Simulation summary

PET-OMat-S (machine-learned potential) gives ScGaAlN3 (P3m1) (+0.5% uniaxial strain along [1-100]) an energy relative to the unstrained cell of 0.271 meV/atom and a uniaxial stress, positive in tension of 1.688 GPa. DFT-PBEsol gives tetragonal Ti₄Pt₄GeSi₃ (No. 121) a bulk modulus of 176 GPa. DFT-HSE06 predicts that Pt5In (P-62m) (-0.8% biaxial strain in the (0001) plane) has a volume of 15.8 Å³/atom. MACE-MPA-0 (machine-learned potential) predicts that AgInTe2 (I-42d) (-2.4% biaxial strain in the (100) plane, other dimensions held) has an energy relative to the unstrained cell of 10.27 meV/atom and a mean in-plane stress, positive in tension of -2.069 GPa. DFT-r2SCAN gives monoclinic K₂CaGe₂S₄ (No. 12) a bulk modulus of 29 GPa. LAK gives orthorhombic OsBi₂ (No. 58) a formation energy of 0.51 eV/atom. DFT-r2SCAN gives triclinic ZnAl₂SeTe₃ (No. 1) a lattice constant a of 5.936 Å, a lattice constant b of 5.945 Å, a lattice constant c of 7.143 Å, a density of 4.697 g/cm³, a mean distance to the nearest neighbour of 2.523 Å and a shortest distance from Te to its first shell of neighbours of 2.625 Å. DFT-r2SCAN gives cubic Sr₆SiO₈ (No. 225) a hole mass (harmonic mean over directions) of 1.325 m_e. DFT-r2SCAN gives tetragonal Zr₈In (No. 139) (constrained to the Ti₈In lattice) a mean distance to the nearest neighbour of 2.892 Å and a mean distance from the Zr site to its 12 nearest neighbours of 2.929 Å. DFT-PBEsol predicts that orthorhombic MgHgZnS₃ (No. 25) has a volume of 22.2 Å³/atom. DFT (LDA) predicts that trigonal GaB₂NP₂ (No. 156) has a formation energy of -0.62 eV/atom. DFT-r2SCAN gives cubic ScPt₂Pb (No. 225) a volume of 18.7 Å³/atom.